First-principles data

amorphous HfO2 with 6.7 OH per nm², reaction SiH3(nBu) → SiH2(nBu)* + H* (with one of the surface's OH pulled off it and onto the Si in the product's settled form, so that the unit has no bond to the surface; SiH3(nBu) = butylsilane), 1.19 nm² cell by r2SCAN+rVV10 (remark: not checked against measurements; a product has no bond to the surface, and might desorb; one patch of a glass that a learned potential made) -> adsorbed-product state energy with respect to the isolated reactants (with annealing of the surface) -0.22 eV
clean TiN(100), reaction [CH3O]* + Mo(CO)6 → [CH3O]Mo(CO)5* + CO at a full inhibitor layer of trimethoxy(propyl)silane (bound by Si(nPr)(OMe)3 → SiC5H13O2* + CH3O*; 1.7 per nm²), 1.78 nm² cell by optB88-vdW//r2SCAN+rVV10 (remark: not checked against measurements) -> ΔE_rxn (separated reactants → adsorbed products) 0.12 eV
amorphous SiO2 film surface with an areal OH density of 4.1/nm², reaction O-H* + Ru(EtCp)2 → O-Ru(EtCp)* + EtCpH (Ru(EtCp)2 = bis(ethylcyclopentadienyl)ruthenium) at a full inhibitor layer of (tert-butyl)(dimethylamino)dimethylsilane (bound by SiMe2(tBu)(NMe2) + H* → SiC6H15* + C2H7N; 2.1 per nm²), less one molecule per cell,, 1.45 nm² cell by rev-vdW-DF2//r2SCAN+rVV10 (remark: not checked against measurements; one patch of a glass that a learned potential made; the slab has a lower form) -> ΔE_rxn (separated reactants → adsorbed products) 1.15 eV, reaction energy between isolated reactants and isolated products 2.17 eV